1. amorphous Ge33.33O66.67, C interstitial, arithmetic mean over sites: DFT-HSE06 (remark: this method missed its lab check; a learned potential made the glass; only 3 of 6 sites gave a value) vertical defect level above E_v, charge state -1 to 0 2.65 eV, vertical defect level below E_c, charge state -1 to 0 2.51 eV, vertical defect level above E_v, charge state -2 to -1 2.90 eV, vertical defect level below E_c, charge state -2 to -1 2.27 eV
2. amorphous ZrO2, Co on Zr's site, mean over sites: DFT-HSE06 (remark: this method missed its lab check; a learned potential made the glass) vertical defect level above E_v, charge state -1 to 0 0.08 eV, vertical defect level below E_c, charge state -1 to 0 5.07 eV
3. amorphous In40O60, Ni atom occupying an In site, arithmetic mean over sites: DFT-HSE06 (remark: this method missed its lab check; a learned potential made the glass; only 2 of 6 sites gave a value) vertical defect level above E_v, charge state 0 to +1 -0.05 eV, vertical defect level below E_c, charge state 0 to +1 2.21 eV
4. amorphous Hf33.33O66.67, Rh atom occupying a Hf site, arithmetic mean over sites: DFT-HSE06 (remark: this method missed its lab check; a learned potential made the glass) vertical defect level above E_v, charge state -2 to -3 5.27 eV, vertical defect level below E_c, charge state -2 to -3 0.38 eV, vertical defect level above E_v, charge state -3 to -2 2.73 eV, vertical defect level below E_c, charge state -3 to -2 2.93 eV
5. amorphous Al18.18O63.64Zr18.18, Cr atom occupying an Al site, arithmetic mean over sites: DFT-HSE06 (remark: this method missed its lab check; a learned potential made the glass; only 1 of 6 sites gave a value) vertical defect level above E_v, charge state +2 to +3 -0.41 eV, vertical defect level below E_c, charge state +2 to +3 5.58 eV